crystal	system	method	remark	isotropic hyperfine constant A_iso of ¹¹⁵In [MHz]	¹¹⁵In hyperfine coupling tensor principal component (smallest in magnitude) [MHz]	second-strongest principal hyperfine coupling to the indium-115 nucleus [MHz]	largest-magnitude principal value of the ¹¹⁵In hyperfine tensor [MHz]
low-density a-InGaZnO₄ (ρ = 4.75 g/cm³)	In atom (neighbours O at 2.10, 2.14, 2.19 and 2.37 Å; nearest metal In at 3.06 Å; 2.04 Å from the defect) with the most spin in its sphere at an O vacancy (charge +1; the missing O was bonded to 3 In; nearest metals In at 2.0 Å, In at 2.3 Å, In at 2.4 Å, Ga at 3.3 Å and Ga at 3.7 Å)	HSE06 on r2SCAN geometries	not checked against measurements; a learned potential made the glass; this method's Ga and In couplings were 30 to 70% too small in two measured radicals; the isotropic part lacks core polarization; this form is never the stable one in HSE06	4124	4056	4063	4253